Computed values

gaseous V(OMe)3, name: trimethoxovanadium | ωB97M-V//ωB97X-D3(BJ) | weight of V-centered 3d orbitals in the vertical-ionization hole orbital 78 % | weight of O-centered 2p orbitals in the vertical-ionization hole orbital 15 % | RMS radius of the vertically ionized orbital 1.2 Å
gaseous V(SiH3)Cl3, name: trichloro(silyl)vanadium | ωB97M-V//ωB97X-D3(BJ) | weight of V-centered 3d orbitals in the vertical-ionization hole orbital 80 % | weight of Cl-centered 3p orbitals in the vertical-ionization hole orbital 16 % | RMS radius of the vertically ionized orbital 1.2 Å